Relaxed structures from a DFT study of the reaction O-H* + SiH2(NHtBu)2 → O-SiH2(NHtBu)* + tBuNH2 (first ligand exchange) on hydroxylated monoclinic HfO2(-111), with 2.3 terminal OH and 2.3 bridging OH per nm²

They can include metastable forms, forms that only their symmetry keeps from distorting, and reference structures, such as a clean host or a free molecule. Many lattices were held, and may come from another functional. Learned potentials proposed many of the starting structures, and made any amorphous part.

A slab (8 C, 34 H, 36 Hf, 2 N, 78 O and 1 Si atoms), relaxed in r2SCAN+rVV10 with the first 45 atoms held:
159
Lattice="11.8704 0 0 -4.9449 11.0328 0 0 0 30" pbc="T T F"
H 5.751 0.775 6.004
H 0.148 4.439 6
H 6.411 8.122 6.001
O 6.536 0.742 6.556
O 0.933 4.409 6.553
O 7.196 8.091 6.554
H 7.313 2.317 6.789
H 1.708 5.995 6.787
H -3.897 9.674 6.787
O 7.827 3.063 7.194
O 2.221 6.74 7.193
O -3.384 10.418 7.194
O 10.59 0.437 7.717
O 4.985 4.115 7.717
O -0.62 7.793 7.717
O 4.18 0.523 7.891
O -1.425 4.201 7.891
O 4.84 7.878 7.891
O 1.743 1.992 8.309
Hf 9.5 2.307 8.263
O 8.008 5.67 8.308
Hf 3.895 5.984 8.263
O 2.403 9.348 8.307
Hf -1.71 9.662 8.263
Hf 6.26 0.164 8.485
O 8.253 0.694 8.528
Hf 3.756 2.563 8.468
Hf 0.655 3.841 8.484
O 2.648 4.372 8.528
Hf -1.849 6.241 8.467
Hf 6.92 7.519 8.484
O -2.957 8.05 8.527
Hf 4.416 9.918 8.467
Hf 0.508 0.409 8.787
Hf 6.774 4.087 8.787
Hf 1.168 7.764 8.787
O 5.817 2.115 9.188
O 0.213 5.793 9.187
O 6.478 9.47 9.187
O -0.555 2.245 9.378
O 5.71 5.923 9.378
O 0.105 9.6 9.378
O 8.502 3.201 9.729
O 2.897 6.879 9.728
O -2.708 10.556 9.728
O 3.69 2.759 10.439
O -1.899 6.466 10.43
O 4.373 10.126 10.428
O 6.603 0.16 10.778
O 1.008 3.822 10.775
O 7.281 7.52 10.801
O 0.207 0.298 10.932
O 6.471 3.972 10.939
O 0.855 7.648 10.942
Hf 5.482 1.985 11.293
Hf -0.112 5.648 11.284
Hf 6.16 9.339 11.297
Hf -0.271 2.279 11.526
Hf 5.998 5.955 11.538
O 4.226 0.413 11.621
O -1.392 4.086 11.573
O 4.89 7.764 11.603
Hf 0.393 9.635 11.567
O 9.616 1.685 11.681
O 4.02 5.347 11.666
Hf 2.907 7.152 11.735
O -1.577 9.045 11.73
Hf 8.509 3.494 11.759
Hf -2.685 10.879 11.766
Hf 8.353 0.121 11.961
Hf 2.743 3.786 12
Hf -2.844 7.471 11.989
O 8.043 5.474 12.34
O 2.45 9.147 12.289
O 1.743 1.798 12.365
O 7.207 1.942 12.526
O 1.627 5.614 12.493
O -3.941 9.352 12.526
O -1.088 6.604 12.844
O 5.193 10.359 12.821
O 4.544 3.006 12.855
O -0.291 2.611 13.547
O 5.997 6.191 13.562
O 0.407 9.891 13.599
O 8.767 3.513 13.918
O 3.235 7.18 13.887
O 3.064 11.003 14.045
O 2.426 3.675 14.105
O -3.183 7.335 14.078
O -2.337 11.011 14.116
Hf 2.178 9.007 14.416
Hf 7.746 5.354 14.494
Hf 1.342 1.768 14.58
O 6.277 8.74 14.671
Hf 7.545 1.907 14.779
Hf 4.499 3.278 14.817
Hf 1.999 5.662 14.818
Hf -1.111 6.86 14.799
O 0.875 7.469 14.79
Hf -3.608 9.307 14.784
Hf 5.141 10.561 14.78
O 0.206 0.077 14.921
O 5.455 1.407 14.885
O 0.034 5.086 14.92
O 6.498 3.767 14.997
Hf 5.039 7.163 15.014
Hf -1.262 3.452 15.078
Hf -0.541 10.691 15.207
O 9.579 1.546 15.373
O 4.096 5.243 15.387
O -1.547 8.851 15.421
O 3.965 8.997 15.535
O -2.357 5.324 15.577
O 3.084 2.013 15.951
O 0.242 2.584 16.039
O 1.287 9.955 16.014
O 6.692 6.397 16.088
H 7.203 7.163 16.471
H 1.781 10.692 16.451
O 7.291 1.3 16.738
O 7.892 8.738 16.701
O 1.999 5.905 16.831
H 8.126 1.277 17.217
H 2.894 5.939 17.185
H -3.218 8.716 17.29
H 5.295 0.763 17.431
H 1.058 2.968 17.395
N 4.378 0.299 17.495
Si 3.164 1.747 17.617
H 2.154 4.116 17.675
H -1.439 8.766 17.934
N 1.844 3.207 18.041
H 2.092 0.833 18.087
H 1.001 9.013 18.078
H 4.206 2.642 18.214
H -0.592 4.255 18.615
H 0.667 5.478 18.83
C -1.562 9.439 18.789
C 0.888 9.775 18.848
H -2.557 9.892 18.764
C -0.462 10.493 18.755
H 1.717 10.484 18.757
H -0.125 1.82 19.204
C 0.228 4.578 19.267
C 1.274 3.468 19.402
H -1.48 8.846 19.704
H 0.963 9.296 19.829
C 0.595 2.207 19.931
H 2.88 4.821 19.945
C 4.371 0.358 19.998
H 5.149 1.127 20
H 3.397 0.854 20.063
H 1.307 1.411 20.155
H -0.194 4.82 20.246
C 2.395 3.919 20.332
H 3.159 3.146 20.446
H 0.058 2.448 20.853
H -0.463 10.786 20.902
H 1.992 4.15 21.321

A slab (8 C, 34 H, 36 Hf, 2 N, 78 O and 1 Si atoms), relaxed in r2SCAN+rVV10 with the first 45 atoms held:
159
Lattice="11.8704 0 0 -4.9449 11.0328 0 0 0 30" pbc="T T F"
H 5.751 0.775 6.004
H 0.148 4.439 6
H 6.411 8.122 6.001
O 6.536 0.742 6.556
O 0.933 4.409 6.553
O 7.196 8.091 6.554
H 7.313 2.317 6.789
H 1.708 5.995 6.787
H -3.897 9.674 6.787
O 7.827 3.063 7.194
O 2.221 6.74 7.193
O -3.384 10.418 7.194
O 10.59 0.437 7.717
O 4.985 4.115 7.717
O -0.62 7.793 7.717
O 4.18 0.523 7.891
O -1.425 4.201 7.891
O 4.84 7.878 7.891
O 1.743 1.992 8.309
Hf 9.5 2.307 8.263
O 8.008 5.67 8.308
Hf 3.895 5.984 8.263
O 2.403 9.348 8.307
Hf -1.71 9.662 8.263
Hf 6.26 0.164 8.485
O 8.253 0.694 8.528
Hf 3.756 2.563 8.468
Hf 0.655 3.841 8.484
O 2.648 4.372 8.528
Hf -1.849 6.241 8.467
Hf 6.92 7.519 8.484
O -2.957 8.05 8.527
Hf 4.416 9.918 8.467
Hf 0.508 0.409 8.787
Hf 6.774 4.087 8.787
Hf 1.168 7.764 8.787
O 5.817 2.115 9.188
O 0.213 5.793 9.187
O 6.478 9.47 9.187
O -0.555 2.245 9.378
O 5.71 5.923 9.378
O 0.105 9.6 9.378
O 8.502 3.201 9.729
O 2.897 6.879 9.728
O -2.708 10.556 9.728
O 3.69 2.76 10.439
O -1.898 6.467 10.43
O 4.374 10.127 10.428
O 6.604 0.16 10.778
O 1.009 3.822 10.775
O 7.281 7.521 10.801
O 0.207 0.298 10.931
O 6.471 3.972 10.939
O 0.855 7.648 10.942
Hf 5.482 1.985 11.293
Hf -0.112 5.649 11.284
Hf 6.16 9.34 11.297
Hf -0.27 2.279 11.526
Hf 5.998 5.955 11.538
O 4.226 0.413 11.62
O -1.392 4.086 11.571
O 4.89 7.764 11.602
Hf 0.393 9.635 11.567
O 9.617 1.685 11.681
O 4.021 5.347 11.666
Hf 2.908 7.153 11.734
O -1.576 9.046 11.731
Hf 8.509 3.494 11.758
Hf -2.685 10.879 11.766
Hf 8.353 0.122 11.961
Hf 2.744 3.787 12
Hf -2.843 7.471 11.989
O 8.043 5.475 12.339
O 2.45 9.147 12.289
O 1.743 1.798 12.364
O 7.207 1.942 12.525
O 1.627 5.615 12.494
O -3.94 9.352 12.525
O -1.088 6.604 12.843
O 5.193 10.359 12.821
O 4.544 3.006 12.855
O -0.289 2.614 13.546
O 5.998 6.193 13.562
O 0.409 9.895 13.598
O 8.767 3.514 13.917
O 3.236 7.182 13.887
O 3.065 11.004 14.045
O 2.426 3.676 14.104
O -3.183 7.336 14.078
O -2.336 11.012 14.117
Hf 2.179 9.008 14.415
Hf 7.746 5.355 14.493
Hf 1.343 1.769 14.579
O 6.278 8.741 14.671
Hf 7.546 1.909 14.779
Hf 4.499 3.279 14.817
Hf 2 5.663 14.817
Hf -1.111 6.861 14.798
O 0.875 7.47 14.786
Hf -3.608 9.308 14.783
Hf 5.141 10.562 14.78
O 0.206 0.078 14.919
O 5.457 1.408 14.886
O 0.034 5.087 14.921
O 6.498 3.768 14.995
Hf 5.04 7.164 15.014
Hf -1.262 3.453 15.077
Hf -0.541 10.692 15.207
O 9.58 1.547 15.37
O 4.095 5.244 15.385
O -1.546 8.852 15.42
O 3.966 8.998 15.535
O -2.358 5.325 15.575
O 3.084 2.014 15.952
O 0.241 2.581 16.038
O 1.287 9.955 16.014
O 6.693 6.398 16.087
H 7.205 7.163 16.47
H 1.783 10.69 16.453
O 7.294 1.305 16.739
O 7.894 8.74 16.7
O 1.996 5.91 16.83
H 8.128 1.29 17.221
H 2.888 5.947 17.191
H -3.217 8.718 17.289
H 5.299 0.768 17.426
H 1.059 2.959 17.387
N 4.382 0.304 17.493
Si 3.167 1.752 17.618
H 2.146 4.116 17.661
H -1.44 8.773 17.942
N 1.842 3.207 18.034
H 2.099 0.838 18.096
H 0.996 9.007 18.084
H 4.208 2.647 18.216
H -0.645 4.141 18.596
H 0.558 5.433 18.741
H 1.722 10.481 18.746
C -1.562 9.452 18.792
C 0.889 9.777 18.847
H -2.555 9.909 18.762
C -0.457 10.501 18.755
C 0.165 4.533 19.221
H -0.049 1.756 19.253
C 1.264 3.48 19.389
H -1.485 8.864 19.711
H 0.967 9.307 19.832
H 2.805 4.925 19.88
C 4.384 0.371 19.995
H 5.173 1.128 19.995
C 0.648 2.208 19.965
H 3.418 0.881 20.058
H 1.398 1.459 20.223
H -0.258 4.797 20.194
C 2.367 4.013 20.297
H 3.168 3.281 20.428
H 0.096 2.458 20.874
H -0.458 10.8 20.901
H 1.96 4.255 21.282

A slab (8 C, 34 H, 36 Hf, 2 N, 78 O and 1 Si atoms), relaxed in r2SCAN+rVV10 with the first 45 atoms held:
159
Lattice="11.8704 0 0 -4.9449 11.0328 0 0 0 30" pbc="T T F"
H 5.751 0.775 6.004
H 0.148 4.439 6
H 6.411 8.122 6.001
O 6.536 0.742 6.556
O 0.933 4.409 6.553
O 7.196 8.091 6.554
H 7.313 2.317 6.789
H 1.708 5.995 6.787
H -3.897 9.674 6.787
O 7.827 3.063 7.194
O 2.221 6.74 7.193
O -3.384 10.418 7.194
O 10.59 0.437 7.717
O 4.985 4.115 7.717
O -0.62 7.793 7.717
O 4.18 0.523 7.891
O -1.425 4.201 7.891
O 4.84 7.878 7.891
O 1.743 1.992 8.309
Hf 9.5 2.307 8.263
O 8.008 5.67 8.308
Hf 3.895 5.984 8.263
O 2.403 9.348 8.307
Hf -1.71 9.662 8.263
Hf 6.26 0.164 8.485
O 8.253 0.694 8.528
Hf 3.756 2.563 8.468
Hf 0.655 3.841 8.484
O 2.648 4.372 8.528
Hf -1.849 6.241 8.467
Hf 6.92 7.519 8.484
O -2.957 8.05 8.527
Hf 4.416 9.918 8.467
Hf 0.508 0.409 8.787
Hf 6.774 4.087 8.787
Hf 1.168 7.764 8.787
O 5.817 2.115 9.188
O 0.213 5.793 9.187
O 6.478 9.47 9.187
O -0.555 2.245 9.378
O 5.71 5.923 9.378
O 0.105 9.6 9.378
O 8.502 3.201 9.729
O 2.897 6.879 9.728
O -2.708 10.556 9.728
O 3.692 2.757 10.435
O -1.901 6.465 10.429
O 4.369 10.121 10.432
O 6.608 0.154 10.777
O 1.003 3.822 10.771
O 7.279 7.52 10.799
O 0.203 0.295 10.932
O 6.475 3.971 10.941
O 0.857 7.652 10.936
Hf 5.488 1.982 11.287
Hf -0.115 5.65 11.285
Hf 6.158 9.339 11.298
Hf -0.274 2.277 11.525
Hf 5.999 5.955 11.542
O 4.229 0.413 11.622
O -1.392 4.086 11.58
O 4.89 7.764 11.611
Hf 0.393 9.632 11.552
O 9.612 1.679 11.673
O 4.023 5.349 11.665
Hf 2.908 7.152 11.738
O -1.578 9.05 11.72
Hf 8.511 3.49 11.764
Hf -2.688 10.88 11.768
Hf 8.354 0.115 11.971
Hf 2.739 3.791 11.988
Hf -2.844 7.475 11.986
O 1.739 1.805 12.35
O 8.044 5.474 12.343
O 2.442 9.143 12.309
O 7.208 1.935 12.53
O 1.629 5.618 12.478
O -3.946 9.348 12.525
O 4.554 3.013 12.835
O -1.081 6.633 12.834
O 5.194 10.357 12.832
O -0.319 2.575 13.551
O 5.994 6.191 13.569
O 0.404 9.886 13.595
O 8.775 3.506 13.925
O 3.229 7.175 13.901
O 2.433 3.673 14.086
O -3.18 7.337 14.076
O -2.342 10.991 14.08
O 3.062 10.999 14.062
Hf 2.179 8.997 14.441
Hf 7.754 5.351 14.494
Hf 1.321 1.775 14.567
O 6.272 8.735 14.695
Hf 7.56 1.908 14.785
Hf 4.512 3.285 14.783
O 0.014 5.082 14.829
Hf 1.992 5.643 14.832
Hf -1.113 6.857 14.794
O 0.877 7.465 14.828
Hf -3.613 9.3 14.788
Hf 5.142 10.556 14.794
O 0.21 0.071 14.948
O 5.465 1.403 14.88
O 6.503 3.764 14.99
Hf 5.033 7.147 15.031
Hf -1.236 3.45 15.108
Hf -0.542 10.685 15.149
O 9.582 1.538 15.402
O 4.094 5.229 15.389
O -1.546 8.863 15.429
O 3.958 8.994 15.548
O -2.354 5.327 15.568
O 3.116 1.956 15.877
O 0.315 2.635 16.031
O 1.246 9.954 16.044
O 6.696 6.384 16.09
H 7.209 7.146 16.477
H 1.747 10.7 16.46
O 7.92 8.715 16.708
O 7.26 1.32 16.752
O 1.909 5.799 16.822
H 8.085 1.299 17.249
H 2.702 5.546 17.303
H -3.169 8.647 17.265
H 5.282 0.844 17.481
Si 3.136 1.682 17.505
N 4.355 0.406 17.6
H 1.851 1.143 17.977
H 0.896 4.423 18.014
H -0.893 6.09 17.961
H -1.389 8.868 18.025
H 3.555 2.93 18.181
H 1.026 9.241 18.242
H -2.027 4.789 18.37
H -0.029 3.184 18.501
N 0.553 3.943 18.847
C -1.351 5.541 18.792
H -2.591 9.972 18.759
C -1.587 9.549 18.858
C -0.519 10.633 18.888
C 0.855 9.982 19.022
H 1.651 10.733 18.969
H 1.152 6.501 19.33
H -1.958 6.246 19.374
C -0.252 4.884 19.639
H -1.553 8.969 19.785
H 0.922 9.488 19.995
C 4.202 0.533 20.083
H 3.21 0.999 20.062
H 4.956 1.326 20.105
C 0.685 5.97 20.166
H 10.339 3.319 20.423
C -0.877 4.115 20.797
H 1.473 5.527 20.78
H 0.135 6.698 20.772
H -0.671 11.003 21.017
H -0.096 3.653 21.408
H -1.477 4.774 21.432

A slab (8 C, 34 H, 36 Hf, 2 N, 78 O and 1 Si atoms), relaxed in r2SCAN+rVV10 with the first 45 atoms held:
159
Lattice="11.8704 0 0 -4.9449 11.0328 0 0 0 30" pbc="T T F"
H 5.751 0.775 6.004
H 0.148 4.439 6
H 6.411 8.122 6.001
O 6.536 0.742 6.556
O 0.933 4.409 6.553
O 7.196 8.091 6.554
H 7.313 2.317 6.789
H 1.708 5.995 6.787
H -3.897 9.674 6.787
O 7.827 3.063 7.194
O 2.221 6.74 7.193
O -3.384 10.418 7.194
O 10.59 0.437 7.717
O 4.985 4.115 7.717
O -0.62 7.793 7.717
O 4.18 0.523 7.891
O -1.425 4.201 7.891
O 4.84 7.878 7.891
O 1.743 1.992 8.309
Hf 9.5 2.307 8.263
O 8.008 5.67 8.308
Hf 3.895 5.984 8.263
O 2.403 9.348 8.307
Hf -1.71 9.662 8.263
Hf 6.26 0.164 8.485
O 8.253 0.694 8.528
Hf 3.756 2.563 8.468
Hf 0.655 3.841 8.484
O 2.648 4.372 8.528
Hf -1.849 6.241 8.467
Hf 6.92 7.519 8.484
O -2.957 8.05 8.527
Hf 4.416 9.918 8.467
Hf 0.508 0.409 8.787
Hf 6.774 4.087 8.787
Hf 1.168 7.764 8.787
O 5.817 2.115 9.188
O 0.213 5.793 9.187
O 6.478 9.47 9.187
O -0.555 2.245 9.378
O 5.71 5.923 9.378
O 0.105 9.6 9.378
O 8.502 3.201 9.729
O 2.897 6.879 9.728
O -2.708 10.556 9.728
O 3.692 2.757 10.436
O -1.902 6.464 10.429
O 4.369 10.121 10.432
O 6.608 0.154 10.778
O 1.004 3.822 10.771
O 7.278 7.52 10.799
O 0.204 0.295 10.932
O 6.475 3.971 10.941
O 0.857 7.652 10.936
Hf 5.488 1.982 11.287
Hf -0.114 5.649 11.284
Hf 6.158 9.339 11.298
Hf -0.274 2.277 11.525
Hf 5.999 5.955 11.542
O 4.229 0.414 11.624
O -1.391 4.086 11.581
O 4.891 7.764 11.613
Hf 0.393 9.632 11.552
O 9.611 1.679 11.673
O 4.023 5.349 11.664
Hf 2.908 7.152 11.739
O -1.578 9.051 11.719
Hf 8.512 3.491 11.764
Hf -2.688 10.881 11.768
Hf 8.354 0.115 11.971
Hf 2.74 3.791 11.988
Hf -2.844 7.476 11.985
O 1.739 1.806 12.35
O 8.044 5.474 12.343
O 2.443 9.142 12.31
O 7.209 1.936 12.531
O 1.629 5.618 12.477
O -3.947 9.348 12.525
O 4.554 3.015 12.836
O -1.08 6.636 12.832
O 5.194 10.358 12.832
O -0.321 2.572 13.552
O 5.993 6.188 13.57
O 0.404 9.883 13.595
O 8.775 3.508 13.926
O 3.228 7.173 13.903
O 2.433 3.673 14.087
O -3.18 7.336 14.075
O -2.343 10.992 14.08
O 3.062 10.998 14.062
Hf 2.179 8.996 14.441
Hf 7.755 5.352 14.495
Hf 1.321 1.774 14.566
O 6.271 8.735 14.696
Hf 7.559 1.908 14.784
Hf 4.512 3.286 14.785
O 0.012 5.08 14.82
Hf 1.991 5.64 14.836
Hf -1.112 6.857 14.791
O 0.878 7.464 14.834
Hf -3.613 9.301 14.787
Hf 5.141 10.556 14.794
O 0.21 0.071 14.95
O 5.464 1.404 14.877
O 6.502 3.765 14.99
Hf 5.033 7.146 15.032
Hf -1.236 3.45 15.109
Hf -0.542 10.686 15.148
O 9.581 1.538 15.402
O 4.091 5.23 15.396
O -1.547 8.863 15.426
O 3.957 8.993 15.549
O -2.352 5.331 15.571
O 3.116 1.955 15.878
O 0.314 2.635 16.031
O 1.247 9.956 16.043
O 6.697 6.384 16.091
H 7.21 7.147 16.476
H 1.747 10.704 16.457
O 7.923 8.713 16.707
O 7.257 1.32 16.75
O 1.888 5.776 16.825
H 8.082 1.301 17.248
H 2.679 5.535 17.318
H -3.162 8.643 17.258
H 5.279 0.846 17.477
Si 3.127 1.668 17.504
N 4.356 0.401 17.596
H 1.844 1.107 17.959
H 0.865 4.418 18.028
H -1.123 5.902 18.019
H -1.344 8.849 17.998
H 3.527 2.911 18.197
H 1.07 9.266 18.244
H 0.005 3.12 18.481
H 9.753 4.518 18.496
H -2.567 9.924 18.741
N 0.549 3.897 18.848
C -1.556 9.518 18.838
C -1.485 5.328 18.879
C -0.51 10.623 18.88
C 0.877 10.002 19.023
H 1.655 10.77 18.978
H 0.956 6.494 19.298
H -2.118 5.985 19.487
C -0.297 4.77 19.673
H -1.513 8.931 19.76
H 0.946 9.508 19.996
C 4.18 0.512 20.077
H 3.178 0.956 20.05
H 4.916 1.321 20.111
C 0.571 5.932 20.155
H 10.473 3.103 20.517
H 1.42 5.557 20.732
H -0.007 6.615 20.786
C -0.802 3.956 20.86
H -0.689 10.978 21.009
H 0.042 3.569 21.438
H -1.431 4.562 21.518

A slab (8 C, 34 H, 36 Hf, 2 N, 78 O and 1 Si atoms), relaxed in r2SCAN+rVV10 with the first 45 atoms held:
159
Lattice="11.8704 0 0 -4.9449 11.0328 0 0 0 30" pbc="T T F"
H 5.751 0.775 6.004
H 0.148 4.439 6
H 6.411 8.122 6.001
O 6.536 0.742 6.556
O 0.933 4.409 6.553
O 7.196 8.091 6.554
H 7.313 2.317 6.789
H 1.708 5.995 6.787
H -3.897 9.674 6.787
O 7.827 3.063 7.194
O 2.221 6.74 7.193
O -3.384 10.418 7.194
O 10.59 0.437 7.717
O 4.985 4.115 7.717
O -0.62 7.793 7.717
O 4.18 0.523 7.891
O -1.425 4.201 7.891
O 4.84 7.878 7.891
O 1.743 1.992 8.309
Hf 9.5 2.307 8.263
O 8.008 5.67 8.308
Hf 3.895 5.984 8.263
O 2.403 9.348 8.307
Hf -1.71 9.662 8.263
Hf 6.26 0.164 8.485
O 8.253 0.694 8.528
Hf 3.756 2.563 8.468
Hf 0.655 3.841 8.484
O 2.648 4.372 8.528
Hf -1.849 6.241 8.467
Hf 6.92 7.519 8.484
O -2.957 8.05 8.527
Hf 4.416 9.918 8.467
Hf 0.508 0.409 8.787
Hf 6.774 4.087 8.787
Hf 1.168 7.764 8.787
O 5.817 2.115 9.188
O 0.213 5.793 9.187
O 6.478 9.47 9.187
O -0.555 2.245 9.378
O 5.71 5.923 9.378
O 0.105 9.6 9.378
O 8.502 3.201 9.729
O 2.897 6.879 9.728
O -2.708 10.556 9.728
O 3.697 2.785 10.442
O -1.894 6.462 10.431
O 4.371 10.14 10.427
O 6.608 0.167 10.784
O 1.018 3.831 10.79
O 7.281 7.508 10.786
O 0.207 0.302 10.936
O 6.47 3.979 10.943
O 0.86 7.649 10.951
Hf 5.475 1.992 11.308
Hf -0.102 5.651 11.287
Hf 6.157 9.338 11.289
Hf -0.275 2.292 11.519
Hf 5.994 5.964 11.546
O 4.216 0.409 11.575
O -1.39 4.088 11.56
O 4.883 7.771 11.574
Hf 0.396 9.648 11.57
O 9.625 1.692 11.688
O 4.023 5.358 11.691
Hf 2.906 7.172 11.739
O -1.569 9.023 11.728
Hf 8.506 3.501 11.752
Hf -2.683 10.843 11.757
Hf 8.355 0.13 11.965
Hf 2.772 3.793 12.026
Hf -2.849 7.458 11.983
O 1.747 1.796 12.343
O 8.031 5.478 12.348
O 2.443 9.168 12.302
O 7.224 1.959 12.521
O 1.636 5.618 12.52
O -3.961 9.313 12.504
O 5.199 10.355 12.825
O 4.525 2.966 12.88
O -1.108 6.559 12.858
O -0.275 2.639 13.563
O 6.005 6.262 13.57
O 0.417 9.985 13.591
O 8.811 3.537 13.913
O 3.257 7.229 13.869
O -2.356 10.92 13.952
O 8.042 0.005 14.061
O -3.17 7.35 14.086
O 2.422 3.667 14.156
Hf 1.411 1.685 14.434
Hf 2.166 9.041 14.434
Hf 7.736 5.383 14.495
O 0.854 7.495 14.649
O 6.276 8.768 14.722
Hf 7.575 1.935 14.787
Hf 2.029 5.707 14.794
Hf -1.103 6.894 14.804
Hf -3.602 9.3 14.779
Hf 5.151 10.58 14.782
O 0.226 0.104 14.909
O 5.55 1.412 14.868
Hf 4.512 3.276 14.902
O 6.52 3.79 14.966
O 0.064 5.111 15.044
Hf 5.014 7.19 15.045
Hf -1.271 3.498 15.061
Hf -0.551 10.783 15.187
O 4.105 5.249 15.338
O 9.658 1.602 15.399
O -1.524 8.897 15.413
O 3.959 9.046 15.534
O -2.352 5.329 15.563
O 3.098 1.644 15.676
O 1.215 9.958 16.039
O 0.372 2.61 16.083
O 6.691 6.413 16.097
H 7.21 7.166 16.489
H 1.73 10.671 16.483
O 7.366 1.324 16.738
H 0.967 3.043 16.728
O 2.201 6.469 16.662
O -3.917 8.747 16.71
H 4.452 2.925 16.967
H 8.207 1.3 17.207
H 2.914 6.093 17.186
H -3.139 8.746 17.276
Si 3.253 1.808 17.383
H 5.475 1.026 17.51
N 4.553 0.586 17.617
H 2.148 0.851 17.725
H -1.146 9.011 17.925
H -0.092 4.276 18.034
N 2.481 3.199 18.129
H 3.05 4.037 18.061
H 1.279 9.422 18.266
H 0.151 1.804 18.581
H 1.104 5.438 18.599
H -2.37 10.027 18.737
C -1.35 9.639 18.799
C 0.554 4.536 18.879
C -0.331 10.772 18.865
C 1.067 10.17 19.03
H 1.835 10.948 18.986
C 1.5 3.383 19.238
C 0.665 2.13 19.488
H -0.093 4.77 19.73
H -1.272 9.016 19.694
H 1.263 1.293 19.852
H 3.322 1.032 20.04
H 1.132 9.688 20.009
C 4.332 0.62 20.085
H 5.043 1.451 20.134
H -0.086 2.362 20.249
H 2.821 4.7 20.35
C 2.259 3.774 20.51
H 2.965 2.996 20.807
H 4.415 0.039 21.008
H 1.563 3.944 21.337

A slab (8 C, 34 H, 36 Hf, 2 N, 78 O and 1 Si atoms), relaxed in r2SCAN+rVV10 with the first 45 atoms held:
159
Lattice="11.8704 0 0 -4.9449 11.0328 0 0 0 30" pbc="T T F"
H 5.751 0.775 6.004
H 0.148 4.439 6
H 6.411 8.122 6.001
O 6.536 0.742 6.556
O 0.933 4.409 6.553
O 7.196 8.091 6.554
H 7.313 2.317 6.789
H 1.708 5.995 6.787
H -3.897 9.674 6.787
O 7.827 3.063 7.194
O 2.221 6.74 7.193
O -3.384 10.418 7.194
O 10.59 0.437 7.717
O 4.985 4.115 7.717
O -0.62 7.793 7.717
O 4.18 0.523 7.891
O -1.425 4.201 7.891
O 4.84 7.878 7.891
O 1.743 1.992 8.309
Hf 9.5 2.307 8.263
O 8.008 5.67 8.308
Hf 3.895 5.984 8.263
O 2.403 9.348 8.307
Hf -1.71 9.662 8.263
Hf 6.26 0.164 8.485
O 8.253 0.694 8.528
Hf 3.756 2.563 8.468
Hf 0.655 3.841 8.484
O 2.648 4.372 8.528
Hf -1.849 6.241 8.467
Hf 6.92 7.519 8.484
O -2.957 8.05 8.527
Hf 4.416 9.918 8.467
Hf 0.508 0.409 8.787
Hf 6.774 4.087 8.787
Hf 1.168 7.764 8.787
O 5.817 2.115 9.188
O 0.213 5.793 9.187
O 6.478 9.47 9.187
O -0.555 2.245 9.378
O 5.71 5.923 9.378
O 0.105 9.6 9.378
O 8.502 3.201 9.729
O 2.897 6.879 9.728
O -2.708 10.556 9.728
O 3.69 2.751 10.437
O -1.906 6.443 10.434
O 4.366 10.121 10.432
O 6.602 0.153 10.79
O 1.007 3.823 10.786
O 7.275 7.518 10.79
O 0.204 0.296 10.932
O 6.474 3.975 10.94
O 0.861 7.648 10.942
Hf 5.478 1.985 11.311
Hf -0.111 5.653 11.291
Hf 6.156 9.34 11.294
Hf -0.274 2.278 11.528
Hf 5.998 5.957 11.537
O 4.226 0.407 11.63
O -1.385 4.091 11.621
O 4.888 7.769 11.611
Hf 0.387 9.635 11.575
O 9.612 1.686 11.66
Hf 8.505 3.495 11.749
O 4.023 5.354 11.665
Hf 2.909 7.163 11.737
O -1.589 9.043 11.684
Hf -2.686 10.857 11.76
Hf 8.354 0.12 11.967
Hf 2.774 3.779 11.995
Hf -2.848 7.476 11.982
O 8.037 5.48 12.345
O 2.434 9.15 12.314
O 1.744 1.788 12.356
O 7.225 1.945 12.517
O 1.638 5.616 12.5
O -3.956 9.333 12.521
O -1.058 6.694 12.829
O 5.204 10.373 12.829
O 4.549 2.994 12.861
O -0.321 2.501 13.564
O 5.984 6.205 13.564
O 0.367 9.843 13.621
O 8.767 3.523 13.909
O 3.199 7.192 13.889
O -2.366 10.953 14.018
O 2.421 3.634 14.08
O -3.182 7.337 14.076
O 3.069 11 14.057
Hf 2.141 8.999 14.443
Hf 1.387 1.695 14.495
Hf 7.724 5.369 14.493
O -0.043 5.049 14.671
O 6.259 8.751 14.685
O 5.505 1.379 14.792
Hf 7.541 1.91 14.77
Hf 1.962 5.592 14.764
Hf -1.119 6.872 14.793
Hf -3.616 9.295 14.791
Hf 5.135 10.563 14.789
Hf 4.493 3.282 14.889
O 0.215 0.091 14.996
Hf -1.306 3.472 15.017
O 6.502 3.773 14.968
Hf 5.005 7.165 15.016
O 0.9 7.412 15.001
Hf -0.566 10.77 15.212
O 9.609 1.566 15.382
O 4.037 5.279 15.386
O -1.559 8.885 15.425
O 3.939 9.004 15.543
O -2.356 5.335 15.569
O 3.077 1.789 15.777
O 1.235 9.976 16.025
O 0.335 2.723 16.079
O 6.667 6.395 16.08
H 0.862 3.52 16.424
H 7.18 7.161 16.469
H 1.757 10.701 16.451
O 1.65 4.886 16.637
O 7.32 1.286 16.723
O 7.887 8.686 16.697
H 4.781 2.801 16.843
H 8.16 1.274 17.194
H 2.406 4.615 17.188
H -3.232 8.666 17.297
H 5.511 0.84 17.497
Si 3.488 1.98 17.478
N 4.543 0.5 17.574
H -1.443 8.991 17.833
H 2.218 1.366 17.97
H 0.985 9.119 18.112
H 4.281 3.989 18.367
N 3.447 3.423 18.488
H -2.551 10.195 18.556
C -1.607 9.659 18.685
H 1.755 5.636 18.791
C -0.44 10.631 18.792
H 0.774 3.29 18.934
C 0.861 9.836 18.921
H 1.729 10.504 18.927
H 3.402 5.929 19.385
C 2.464 5.398 19.585
H -1.675 9.053 19.593
C 2.714 3.886 19.701
C 1.374 3.172 19.84
H 0.85 9.295 19.871
C 4.343 0.446 20.049
H 3.381 0.959 20.045
H 1.493 2.103 20.027
H 5.136 1.196 20.117
H 2.063 5.78 20.528
H 0.823 3.603 20.681
H 4.546 4.155 20.839
H -0.559 10.848 20.942
C 3.568 3.677 20.959
H 3.729 2.623 21.18
H 3.078 4.132 21.825
